Simulation summary

[DFT-PBEsol] alpha-calcium, (001) plane strained biaxially by -4.5%: basal-plane resistivity scaling figure of merit (ρ_0λ) = 13.17 10⁻¹⁶ Ω m², ρλ figure of merit for c-axis transport = 13.75 10⁻¹⁶ Ω m², ΔE vs. the undeformed cell = 12.09 meV/atom, half-trace of the in-plane stress tensor (compression negative) = -1.181 GPa